First-principles data

AgIn₄ (001) surface (I4/m), 7.3 Å slab
functional: N12
remark: doubtful: the cell's symmetry or starting geometry may have kept it from a lower structure
specific surface energy: 0.4 J m⁻²

IrPtGe2 (P21/m), (001) surface, 18.6 Å film
functional: HSE
remark: doubtful: it includes the strain energy of another functional's geometry
specific surface energy: 1.7 J m⁻²

Na₂ZnPH (100) surface (P2₁/m), 17.9 Å slab
functional: PBEsol+D3(BJ)
remark: doubtful: it includes the strain energy of another functional's geometry
specific surface energy: 0.6 J m⁻²

SrPd₂GaSi (100) surface (P4/nmm), 8.6 Å slab
functional: PET-MAD-S 1.6 (machine-learned potential)
specific surface energy: 1.0 J m⁻²

Zn3SSe2 (I-4m2), (100) surface, 7.8 Å film
functional: Stillinger-Weber (force field)
specific surface energy: 1.0 J m⁻²

AlNbO4 (I41md), (110) surface, 9.1 Å film
functional: GGA-PBEsol
specific surface energy: 1.0 J m⁻²

RuNiGeSi (001) surface (P2₁), 4.6 Å slab
functional: r²SCAN
specific surface energy: 1.8 J m⁻²

TbSeO3Cl (Pnma), (010) surface, 3.5 Å film
functional: HISS
remark: doubtful: it includes the strain energy of another functional's geometry
specific surface energy: 0.5 J m⁻²